Relaxed structures from a DFT study of cleavage through a sheet of N on Si sites in the (111) plane of CoSi2 (Fm-3m); fluorite-type structure, 2.05 N per nm² or 1 per 4 primitive cells of the plane, neutral cell, cut between atomic planes 1.53 Å apart, with Si outermost on both sides

They can include metastable forms, forms that only their symmetry keeps from distorting, and reference structures, such as a clean host or a free molecule. Many lattices were held, and may come from another functional. Learned potentials proposed many of the starting structures, and made any amorphous part.

A slab (16 Co, 1 N and 31 Si atoms), relaxed in r2SCAN with the first 16 atoms held:
48
Lattice="7.5133 0 0 3.7567 6.5068 0 0 0 23.2" pbc="T T F"
Co 3.756 2.168 10.084
Co 7.513 2.168 10.084
Co 5.635 5.422 10.084
Co 9.391 5.422 10.084
Si 0 0 10.851
Si 3.756 0 10.851
Si 1.878 3.253 10.851
Si 5.635 3.253 10.851
Si 3.756 2.168 12.385
Si 7.513 2.168 12.385
Si 5.635 5.422 12.385
Si 9.391 5.422 12.385
Co 0 0 13.151
Co 3.756 0 13.151
Co 1.878 3.253 13.151
Co 5.635 3.253 13.151
Si 3.747 0.007 6.391
Si 7.502 0.006 6.389
Si 5.624 3.258 6.391
Si 9.381 3.259 6.388
Co 1.864 1.091 7.031
Co 5.621 1.092 7.039
Co 3.744 4.346 7.031
Co 7.499 4.345 7.033
Si 3.742 2.177 7.792
Si 7.502 2.176 7.79
Si 5.623 5.429 7.789
Si 9.38 5.427 7.79
Si 1.879 1.085 9.331
Si 5.632 1.086 9.337
Si 3.756 4.336 9.331
Si 7.512 4.338 9.331
Si 1.881 1.079 13.898
Si 5.632 1.086 13.913
Si 3.762 4.338 13.898
Si 7.492 4.35 13.905
Si 5.72 3.205 15.407
Si 9.346 3.279 15.394
Si 7.597 6.457 15.407
Si 3.851 6.452 15.479
Co 5.773 1.004 16.182
Co 2.055 1.153 16.229
Co 3.785 4.15 16.229
Co 7.536 4.324 16.236
N 3.131 2.53 16.563
Si 5.647 5.415 16.799
Si 7.554 2.145 16.856
Si 9.432 5.399 16.856

A periodic cell of the crystal with a sheet of the guest (Co16Si31N), relaxed in r2SCAN with its height free:
{"group": "R3m", "cell": {"a": 7.513, "c": 36.596}, "sites": [["Co", "3a", 0, 0, 0.0401], ["Co", "3a", 0, 0, 0.3176], ["Co", "3a", 0, 0, 0.5408], ["Co", "3a", 0, 0, 0.7895], ["Co", "9b", 0.0015, 0.5008, 0.2905], ["Co", "9b", 0.0293, 0.5146, 0.0387], ["Co", "9b", 0.1667, 0.3335, 0.1242], ["Co", "9b", 0.1688, 0.3377, 0.8759], ["N", "3a", 0, 0, 0.3674], ["Si", "3a", 0, 0, 0.1041], ["Si", "3a", 0, 0, 0.2276], ["Si", "3a", 0, 0, 0.4784], ["Si", "3a", 0, 0, 0.602], ["Si", "3a", 0, 0, 0.7266], ["Si", "3a", 0, 0, 0.8539], ["Si", "3a", 0, 0, 0.9773], ["Si", "9b", 0.0007, 0.5003, 0.4791], ["Si", "9b", 0.0013, 0.5007, 0.1032], ["Si", "9b", 0.011, 0.5055, 0.7296], ["Si", "9b", 0.1668, 0.3337, 0.5611], ["Si", "9b", 0.1672, 0.3345, 0.1865], ["Si", "9b", 0.1673, 0.3347, 0.687], ["Si", "9b", 0.1698, 0.3395, 0.9388], ["Si", "9b", 0.1746, 0.3491, 0.3102]]}
